First-principles data

According to DFT-PBEsol, copper germanide [P63/mmc] has a near-Fermi-level density of states (DOS, window half-width ≈ 0.2 eV) of 0.279 states/eV per atom.

At the TASK level, NbScSi [P4/nmm] shows a near-Fermi-level density of states (DOS, window half-width ≈ 0.2 eV) of 0.876 states/eV per atom.

At the hybrid DFT (HSE06) level, a (11-20)-oriented surface of GaZnAu6Ba2 [R-3m] (10.3 Å thick layer) (remark: doubtful) shows a near-Fermi-level density of states (DOS, window half-width ≈ 0.2 eV) of 0.366 states/eV per atom.

At the r2SCAN+rVV10 level, a (100)-oriented surface of Ni2MgSi2 [I4/mmm] (7.6 Å thick layer) shows a near-Fermi-level density of states (DOS, window half-width ≈ 0.2 eV) of 0.476 states/eV per atom.